Calculated properties

Crystal & Symmetry & Case & Functional & Volume [Å^3/atom] \\
\hline
cubic GeO8Sr6 & #225 & - & vdW-DF3-opt2 & 16.8 \\
monoclinic Ag2NiO4Pt & #10 & +1.5% [010] uniaxial strain & PET-OMat-S (machine-learned potential) & 13.5 \\
tetragonal Au3Mg4Nb2Pd3 & #139 & - & PBEsol & 16.3 \\
Pb4HgZnTe6 & P3m1 & - & HSE06 & 41.4 \\